According to r2SCAN meta-GGA, intermetallic TaCo2Cu in P4/mmm has an a-axis lattice constant of 3.799 Å, a c-axis lattice parameter of 3.339 Å, a D_calc of 12.49 g/cm^3 and a mean nearest-neighbour (NN) spacing of 2.529 Å.
According to r2SCAN meta-GGA, Ge3C in R-3m has an a-axis lattice constant of 3.641 Å, a c-axis lattice parameter of 36.12 Å, a D_calc of 5.524 g/cm^3, a mean nearest-neighbour (NN) spacing of 2.124 Å, a minimum distance from C to its nearest neighbors of 1.991 Å and a longest C–X distance (X = first-shell neighbor) of 2.184 Å.
At the rigid-ion Morse (force field) level, ordered Ge0.75Sn0.25O2 in C2/m shows a V/N of 10.0 Å3/atom.
According to MACE-MPA-0 (machine-learned potential), the scandium cobalt iron germanide ScCoFeGe2 in I-4m2 (-2.25% biaxial strain in the (001) plane, other dimensions held) has a lowest ω_opt(Γ) (< 0 if imaginary) of 113.4 cm^-1.
According to HSE06 hybrid DFT, KMgBi in P4/nmm (at 4 GPa) has a V/N of 29.5 Å3/atom.
At the DFT (PBEsol) level, the magnesium silver gallium telluride Mg2AgGaTe4 in I-42m shows a compression modulus of 42 GPa.
At the HSE06 hybrid DFT level, PbHg3TeSe3 in Cm shows a computed minimum direct energy gap of 1.559 eV.
According to MACE-MPA-0 (machine-learned potential), Ag2FeSiS4 in Fmm2 has an elastic Debye temperature θD of 231.4 K.